Simulation summary

Ba3MgTaNbO9 in P3m1, at 600 K
functional: r2SCAN
frequency below which heat is carried (50%): 65 cm-1
frequency below which heat is carried (90%): 309 cm-1

tetragonal Be2GeP4Si in I-4, at a temperature of 600 K
functional: r2SCAN
frequency below which heat is carried (50%): 70 cm-1
frequency below which heat is carried (90%): 177 cm-1